Computed values

amorphous InGaZnO4 with a low mass density of 5.24 g cm⁻³, In atom (with a share of the trapped electrons; neighbours O at 2.16, 2.19, 2.35 and 2.44 Å; nearest metal In at 2.97 Å; 4.5 Å from the defect) at interstitial H (charge -1; as a hydroxyl; nearest metals Zn at 2.5 Å, In at 2.7 Å, Zn at 2.7 Å, Ga at 3.0 Å and Zn at 3.2 Å) | HSE06 ΔSCF on r2SCAN geometries (remark: not checked against measurements; a learned potential made the glass; metals trap two of the electrons, and in HSE06 such forms are almost never as stable as charge +1; includes a lasting rearrangement of the glass; without the cell's charged background, about 0.2 eV higher per unit of positive charge) | ΔBE(In 3d) relative to the In mean in the defect-free film -0.68 eV
a-In–Ga–Zn–O with cation ratio In:Ga:Zn = 10:1:1, In atom (with a share of the trapped electrons; neighbours O at 2.16, 2.17, 2.35 and 2.48 Å; nearest metal Zn at 2.57 Å; 2.58 Å from the defect) at interstitial H (charge -1; as a hydroxyl; nearest metals In at 2.6 Å, Ga at 2.6 Å, Ga at 2.8 Å, In at 2.8 Å and In at 3.1 Å) | HSE06 ΔSCF on r2SCAN geometries (remark: not checked against measurements; a learned potential made the glass; it may ionize in a larger cell; metals trap two of the electrons, and in HSE06 such forms are almost never as stable as charge +1; includes a lasting rearrangement of the glass; without the cell's charged background, about 0.2 eV higher per unit of positive charge) | ΔBE(In 3d) relative to the In mean in the defect-free film -0.13 eV
cubic InP (space group #216), substitutional Si on the P site (Si_{P}), charge -1, atom: In with 1 Si at 2.53 Å and 3 P at 2.58 Å, 2.5 Å from the defect | HSE06 ΔSCF on r2SCAN geometries (remark: such values missed their lab check, which had only other elements; one k-point can split like atoms by about 0.3 eV) | change in indium 3d binding energy from its perfect-crystal value -0.63 eV
bixbyite In2O3 (space group Ia-3), vanadium (V, which isn't a vacancy) on In's site, charge +2, on the In site with 6 O at 2.13 to 2.23 Å, atom: In with 6 O at 2.10 to 2.33 Å, 3.8 Å from the defect | r2SCAN ΔSCF (remark: such values missed their lab check, which had only other elements) | In 3d BE shift referenced to the same crystallographic site in the pristine host 0.77 eV | In 3d XPS chemical shift vs. the mean of all indium sites in the defect-free crystal 0.78 eV | In 3d initial-state CLS vs. the equivalent site in defect-free bulk 0.81 eV | final-state term of the In 3d CLS (referenced to the equivalent site in the defect-free bulk) -0.04 eV
a-In–Ga–Zn–O with cation ratio In:Ga:Zn = 2:1:1, In atom (with a share of the trapped electrons; neighbours O at 2.23, 2.23, 2.23 and 2.25 Å; nearest metal Zn at 2.68 Å; 2.15 Å from the defect) at an O vacancy holding one H (charge -1; as H on metal; the missing O was bonded to 2 In and 2 Zn; nearest metals Zn at 1.5 Å, In at 2.1 Å, In at 2.2 Å, Zn at 2.4 Å and In at 3.4 Å) | LAK ΔSCF on r2SCAN geometries (remark: not checked against measurements; a learned potential made the glass; it may ionize in a larger cell; metals trap two of the electrons, and in HSE06 such forms are almost never as stable as charge +1; without the cell's charged background, about 0.2 eV higher per unit of positive charge) | ΔBE(In 3d) relative to the In mean in the defect-free film -0.51 eV
a-In–Ga–Zn–O with cation ratio In:Ga:Zn = 3:1:2, In atom (with a share of the trapped electrons; neighbours O at 2.08, 2.16, 2.17 and 2.57 Å; nearest metal Zn at 3.14 Å; 3.02 Å from the defect) at interstitial H (charge -1; as a hydroxyl; nearest metals Zn at 2.5 Å, Ga at 2.9 Å, In at 2.9 Å, Ga at 2.9 Å and In at 3.0 Å) | LAK ΔSCF on r2SCAN geometries (remark: not checked against measurements; a learned potential made the glass; it may ionize in a larger cell; metals trap two of the electrons, and in HSE06 such forms are almost never as stable as charge +1; without the cell's charged background, about 0.2 eV higher per unit of positive charge) | ΔBE(In 3d) relative to the In mean in the defect-free film -0.94 eV
a-In–Ga–Zn–O with cation ratio In:Ga:Zn = 1:1:2, In atom (neighbours O at 2.05, 2.14, 2.15, 2.16, 2.29 and 2.48 Å; nearest metal Zn at 2.98 Å), no defects, quench #5 | LAK ΔSCF on r2SCAN geometries (remark: not checked against measurements; a learned potential made the glass) | ΔBE(In 3d) relative to the In mean in the defect-free film -0.14 eV
a-In–Ga–Zn–O with cation ratio In:Ga:Zn = 2:1:2, In atom (with a share of the trapped electrons; neighbours O at 2.16, 2.24, 2.24, 2.29 and 2.43 Å; nearest metal Zn at 2.66 Å; 2.57 Å from the defect) at interstitial H (charge -1; as a hydroxyl; nearest metals Zn at 2.5 Å, In at 2.6 Å, Ga at 2.6 Å, Zn at 2.6 Å and Zn at 2.7 Å) | LAK ΔSCF on r2SCAN geometries (remark: not checked against measurements; a learned potential made the glass; it may ionize in a larger cell; metals trap two of the electrons, and in HSE06 such forms are almost never as stable as charge +1; without the cell's charged background, about 0.2 eV higher per unit of positive charge) | ΔBE(In 3d) relative to the In mean in the defect-free film -0.69 eV
a-In–Ga–Zn–O with cation ratio In:Ga:Zn = 4:2:3, In atom (with a share of the trapped electrons; neighbours O at 2.15, 2.19 and 2.35 Å; H at 2.09 Å; nearest metal In at 2.75 Å; 1.44 Å from the defect) at an O vacancy holding one H (charge -1; as H on metal; the missing O was bonded to 3 In; nearest metals In at 1.4 Å, In at 2.1 Å, In at 2.3 Å, Zn at 2.9 Å and Zn at 3.3 Å) | r2SCAN ΔSCF (remark: not checked against measurements; a learned potential made the glass; it may ionize in a larger cell; metals trap two of the electrons, and in HSE06 such forms are almost never as stable as charge +1; without the cell's charged background, about 0.2 eV higher per unit of positive charge) | ΔBE(In 3d) relative to the In mean in the defect-free film -0.20 eV
amorphous In-Ga-Zn oxide (In:Ga:Zn = 5:1:6), metal atom (of those within 4 Å) whose 1s level changes most at interstitial H (charge +1) | HSE06 ΔSCF on r2SCAN geometries (remark: not checked against measurements; a learned potential made the glass; without the cell's charged background, about 0.2 eV higher per unit of positive charge; some sites include a lasting rearrangement of the glass) | In 3d BE shift vs. the defect-free film's In mean (average of 8 In sites) 0.46 eV | lower end of the range of In 3d binding-energy shifts ΔE_b at 8 In sites (zero at the In mean of the film without defects) 0.10 eV | In 3d BE shift vs. the defect-free film's In mean (highest of 8 sites occupied by In) 1.00 eV | Zn 2p BE shift vs. the defect-free film's Zn mean (average of 8 Zn sites) 0.18 eV | lower end of the range of Zn 2p binding-energy shifts ΔE_b at 8 Zn sites (zero at the Zn mean of the film without defects) -0.58 eV | Zn 2p BE shift vs. the defect-free film's Zn mean (highest of 8 sites occupied by Zn) 0.66 eV